DFT results

The reaction Si2H6(g) → SiH3* + SiH3* (dissociative adsorption; SiH3 goes to the Ge atom and SiH3 to the Ga atom) at the two atoms of one dimer (bare Ge and bare Ga) on otherwise H-terminated Ge(001)-(2×1) (2.56 nm² cell) was studied in r2SCAN+rVV10, where its d(Si–Ge) at the TS (bond formed) equals 2.56 angstrom, its d(Si–Ga) at the TS (bond formed) equals 2.99 angstrom, its TS bond length of the Si–Si bond that is cleaved equals 2.49 angstrom and its lower bound on ν_imag at the transition state equals 200 cm⁻¹.